Simulation summary

Ti3Ag2 in I4/mmm by r2SCAN-L → mean density of states in a window of roughly ±0.4 eV centred on E_F 1.103 states/eV per atom